First-principles data

Task: estimate the r2SCAN+U+rVV10 shifted to the HSE06 gap result for AgMnCl5 (Cc).
Answer: computed onset above band gap 0.12 eV, onset of direct absorption at 10 per μm 1.55 eV, direct absorption at 589 nm 16 per μm and efficiency of an ideal solar cell 0.5 μm thick by direct absorption 28.0 %

Q: What does DFT-r2SCAN give for rhombohedral Pb₈InRb₅ (R-3m)?
A: The electron mass (in the ab plane) is 0.20 m_e and the electron mass (along c) is 1.7 m_e.

Task: estimate the DFT-r2SCAN result for rhombohedral BaZn₂P₂O₈ (R-3).
Answer: field gradient Vzz (Ba) 10.5 ×10²¹ V/m², field gradient's asymmetry (Ba) 0.00, quadrupole coupling size (Ba) 59.8 MHz, highest NQR line (Ba) 29.9 MHz, field gradient Vzz (Zn) -1.02 ×10²¹ V/m² and field gradient's asymmetry (Zn) 0.00

Task: estimate the DFT-HSE06 result for rhombohedral UKS₂ (R-3m).
Answer: computed least direct gap 0.11 eV